Computed values

When RbScGaF7 in Immm is calculated with HSE06, the calculated VBM–CBM gap is 7.78 eV.
When LiH4PCO3 in P21/c (+2.4% uniaxial strain along [010]) is calculated with rVV10, the calculated lowest direct band-gap energy E_dir is 5.588 eV.
We ran r²SCAN on HfScRu in Pmmm (+0.75% uniaxial strain along [010]) and found that its maximum distance from Sc to its first-shell neighbors is 3.245 Å and its mean transverse normal strain is -0.254 %.
We ran PBEsol on SnSi2O6 in C222 (+2.4% biaxial strain in the (001) plane) and found that its total energy per atom referenced to zero strain is 4.938 meV atom⁻¹ and its avg. in-plane stress (+ = tension) is 2.141 GPa.
We ran LDA on PuRh3 in Pm-3m (+2.4% biaxial strain in the (111) plane) and found that its density of electronic states g(E) within roughly 0.2 eV on either side of the Fermi level is 4.455 states/eV per atom and its average electron speed at the Fermi level is 0.909 10⁵ m/s.
When MgHgPb2As4 in I-4 is calculated with MACE-MPA-0+D3(BJ) (machine-learned potential), the heat of formation is 0.09 eV per atom.
We ran r²SCAN on NaLaRu2O6 in P4/mmm and found that its density of electronic states g(E) within roughly 0.2 eV on either side of the Fermi level is 0.193 states/eV per atom, its electron spin polarization in an energy window around EF is -80.23 % and its maximum local spin moment is 1.402 μ_B.
When ZnSiBiSb in I212121 is calculated with HSE06, the calculated lowest direct band-gap energy E_dir is 0.407 eV and the hole effective mass (harmonic mean over directions) is 0.061 m0.
We ran PBEsol on RuNi2Al3 in P-3m1 (+0.75% biaxial strain in the (11-20) plane) and found that its cell volume per atom is 12.4 Å^3/atom.
When Rn in Fm-3m is calculated with HSE06+D3, the mass density is 4.774 g/cm3.
When Cr2Mn in C2/m is calculated with r²SCAN, the cell parameter a is 8.835 Å, the cell parameter along the b axis is 2.801 Å, the c-axis length is 5.616 Å, the mass density is 8.011 g/cm3, the average nearest-neighbor distance is 2.405 Å and the interaxial angle β in the conventional cell is 108.6 °.
We ran PBEsol on TaPtGe in Pnma and found that its heat of formation is -0.47 eV per atom.